Simulation summary

YAuAg (space group Cmcm)
functional: PBEsol
vL (polycrystal): 3.738 km s⁻¹
transverse elastic wave velocity in the polycrystal: 1.787 km s⁻¹
Debye temperature derived from elastic moduli: 217.6 K